Calculated properties

Formula, Symmetry, Case, Method, Remark, Energy of substitution [eV]
CdSe, Fm-3m, "Cu substituting for Cd, 1 in 16", r²SCAN+D3(BJ)-ATM, -, 1.67
SnGe3Si, "Cm, no. 8", "substitutional Al impurity at the Ge site (AlGe) (site 4 of 6), 1 in 18", GGA-PBEsol, doubtful, 0.16
Sn3PtS6Se2, "P3m1, no. 156", "substitutional Sb impurity at the Se site (SbSe) (next to 3 Pt), 1 in 6", r2SCAN meta-GGA, doubtful: it includes the strain energy of another functional's geometry, 1.02
Mg6Sn5Bi, C2/m, "Ge substituting for Sn (site 3 of 3), 1 in 10", optB86b-vdW, doubtful: it includes the strain energy of another functional's geometry, 0.17